First-principles data

rev-vdW-DF2 predicts that the reaction SiH3OC(CH3)(CHC(CH3)(O))* → SiH2OC(CH3)(CHC(CH3)(O))* + H* on Si-terminated PtSi(011) (axes b < a < c) (remark: not checked against measurements; a lower, chelated state may have been missed) has a reaction energy for separately adsorbed reactants and products of -0.91 eV.

r²SCAN-D4//ωB97X-D3(BJ) predicts that gaseous RhCl(NH2)⁻ (triplet, anion of: amidochlororhodium) (remark: the singlet is spin-contaminated, so the true gap is probably about twice this) has an electronic energy of the singlet state with respect to the triplet state of 0.34 eV.